Calculated properties

Compound & Symmetry & Method & Long-time d-shell moment in the paramagnet (maximum over sites) [μB] & Maximum equal-time d-shell moment [μB] & Quasiparticle mass enhancement \\
\hline
AgCo$_6$ & C2/m, no. 12 & PBEsol+DMFT & 1.132 & 1.715 & 2.828 \\